DFT results

CuGeAsSe (R3m, No. 160)
functional: OFR2
remark: doubtful: it includes the strain energy of another functional's geometry
formation enthalpy: -0.16 eV per atom

tetradymite-type Bi2Te2Se (R-3m), -1.5% uniaxial strain along [1-100]
functional: HSE06+D3
calculated band gap: 0.68 eV
experimental value: unstrained Bi2Te2Se (R-3m): band gap = 0.3 eV

Mo₃Se₄Te₂ (P3m1, No. 156), external pressure of 1 GPa
functional: HSE06+D3
calculated direct gap Eg,dir: 1.176 eV

NiAs-type BaO, fixed RaO cell
functional: MS0
lowest photon energy hν with α ≥ 10 μm⁻¹: 4.139 eV
optical reflectance for 589 nm light: 12.84 %
optical constant n at 589 nm: 2.116
k (589 nm): 0.000
optical constant n at 193 nm: 2.365
k (193 nm): 1.315
experimental value: unstrained BaO (rock-salt, Fm-3m): refractive index = 1.98 (at 589 nm)

Sr12Ag2TlIn (Cmmm)
functional: MACE-MPA-0 (machine-learned potential)
mean atomic volume: 43.6 Å^3/atom

CsIBr6 (P-1), started as P1
functional: PBEsol
mean atomic volume: 39.1 Å^3/atom

BaSrAgAs (F-43m, No. 216)
functional: HSE06
formation enthalpy: -0.78 eV per atom

CaHF (P4/nmm)
functional: PBEsol
median ħω of optical transitions: 8.466 eV
energy difference ΔE with respect to the F-43m ordered configuration: -6.204 meV/atom

Y5SiSe4 (I4/m)
functional: HSE06
density of states N(E) averaged over approximately EF ± 0.2 eV: 0.372 states/eV per atom

MgSiO₃ post-perovskite
functional: TPSS
remark: doubtful: it includes the strain energy of another functional's geometry
formation enthalpy: -2.71 eV per atom
experimental value: MgSiO3 (phase not stated): formation enthalpy = -1548 kJ/mol (298 K)

MgCo₂Si (Fm-3m, No. 225)
functional: LDA
mean atomic volume: 10.9 Å^3/atom

HfZr₂Mg₃ (I4/mmm, No. 139), -3% (110) biaxial strain, out-of-plane dimension fixed
functional: PBEsol
density of states N(E) averaged over approximately EF ± 0.4 eV: 0.684 states/eV per atom
E_strain: 20.25 meV/atom
mean biaxial stress (tension positive): -5.521 GPa

C₁₆H₈Br₈GaS₄Se₈ (C2/c, No. 15), ε_[001] = +1%, uniaxial
functional: HISS
calculated band gap: 0.00 eV

AuAsSe (P2₁/m, No. 11)
functional: r2SCAN
density of states N(E) averaged over approximately EF ± 0.2 eV: 0.431 states/eV per atom

Nb₄W₂Si₃Ge (Amm2, No. 38)
functional: HISS
calculated band gap: 0.00 eV

Ba₂ScBiN₆ (P4/mmm, No. 123), ε_[110] = +1.6%, uniaxial
functional: MGGAC
density of states N(E) averaged over approximately EF ± 0.2 eV: 1.051 states/eV per atom